First-principles data

tetragonal AgAuZr2 (P4/mmm), (110) slab, 6.5 Å film; HSEsol+SOC; calculated band gap: 0.00 eV
alpha-tungstia (P4/nmm), rhodium replacing tungsten (Rh_W), 1 in 8; hybrid DFT (HSE06) (remark: doubtful: the cell isn't fully relaxed); calculated max. energy gap near EF: 0.772 eV; calculated E_LUMO − E_HOMO: 0.024 eV; net spin magnetic moment per cell: 3 Bohr magnetons; highest spin moment of any atom: 0.935 Bohr magnetons [lab value: undoped WO3 (monoclinic): band gap 2.6 eV (approximate value)]
hexagonal RhIrTa (P63/mmc); PET-OMAD-S (machine-learned potential); atomic volume: 14.9 A^3/atom
cubic RuMg2H6 (Fm-3m), (111) slab, 3.8 Å film; DFT (PBEsol); EA: 1.95 eV
orthorhombic CuSn3O4 (Amm2), two-dimensional structure, 1 layer; HSE12s; calculated band gap: 0.00 eV
orthorhombic SnAu2Ba2 (Immm), (100) slab, 7.1 Å film; DFT (PBEsol); specific surface energy: 0.65 J m⁻²
AuIn (P63/mmc), (10-10) surface, 7.4 Å film; r²SCAN+SOC (remark: doubtful); mean density of states in a window of roughly ±0.2 eV centred on EF: 0.443 states/eV per atom
tetragonal Pt2RuSc3 (P4/mmm), neutral platinum vacancy (V_Pt), 24-atom cell; MS-B86bl; mean density of states in a window of roughly ±0.4 eV centred on EF: 0.489 states/eV per atom
trigonal ordered InTe0.5Se0.5 (P3m1); HSE06+D3(BJ); calculated max. energy gap near EF: 0.863 eV; calculated E_LUMO − E_HOMO: 0.863 eV
ScSbSeTe2, As substituting for Se in a sheet, 1 in 4; hybrid DFT (HSE06); calculated max. energy gap near EF: 1.084 eV; calculated E_LUMO − E_HOMO: 0.000 eV
orthorhombic Mo3Nb2Si10 (Fmmm); DFT (PBEsol); softest optical mode frequency at q = 0 (negative if unstable): 111.5 cm^-1
tetragonal NbTaTi2C4 (P4mm), scandium replacing titanium (Sc_Ti) (site 1 of 2), 1 in 8; DFT (PBEsol); substitution energy: 0.56 eV
hexagonal FeTiAs (P-62m); MACE-MPA-0 (machine-learned potential); atomic volume: 13.5 A^3/atom
tetragonal zinc carbodiimide (ZnCN2) (I-42d), (110) slab, 6.2 Å film; r²SCAN+D3(BJ) (remark: doubtful: the cells may differ in a second way, such as a distortion that only some of them made, so their differences needn't come from the stated change); EA: 2.45 eV
LaPdTl (P31m), neutral La-on-Pd antisite (9-fold site), 27-atom cell; r²SCAN+SOC; mean density of states in a window of roughly ±0.4 eV centred on EF: 0.646 states/eV per atom
orthorhombic TiV2O5 (Cmcm), (001) slab, 14.6 Å film; PET-OMat-S (machine-learned potential); specific surface energy: 1.12 J m⁻²